At the PET-OMat-S+D3(BJ) (machine-learned potential) level, ordered W0.5Mo0.5Se2 (No. 12) shows an E_form of -0.62 eV/atom.
At the DFT-r2SCAN level, TiGeO4 (No. 88) (remark: doubtful: it includes the strain energy of another functional's geometry) shows an E_form of -2.47 eV/atom.